## Mg5Y (P4/mmm), (101) surface, 10.0 Å film
r2SCAN results
mean distance to the nearest neighbour: 3.099 Å
distance between the film's outermost nuclei: 8.913 Å
shortest distance between two atoms: 2.995 Å

## V3WRu2, (010) surface slab, film thickness ~13 Å, {110}-oriented with respect to the parent cubic axes, Fe in place of the outermost Ru
PBEsol results
mean distance to the nearest neighbour: 2.486 Å
height between the outermost atoms: 10.49 Å
distance from a replaced site to the nearest atom of the rest of the film: 2.268 Å

## trigonal In2Al2P3As (#156), (11-20)-oriented surface, film 4.0 angstroms in thickness
HSE06 results
mean distance to the nearest neighbour: 2.381 Å
distance between the film's outermost nuclei: 2.612 Å
shortest distance between two atoms: 2.295 Å

## Y2RhNiAl, (100) surface slab, thickness t ≈ 8 Å (ordered-cell indices), Zn substitution at the outermost Al sites
PBEsol results
mean distance to the nearest neighbour: 2.560 Å
height between the outermost atoms: 6.182 Å
distance from a replaced site to the nearest atom of the rest of the film: 2.413 Å